formula; symmetry; system; theory; volume [Å³ per atom]
Sn₃S; Pmm2; (001) in-plane biaxial strain of +1%; PET-OMAD-S (machine-learned potential); 26.1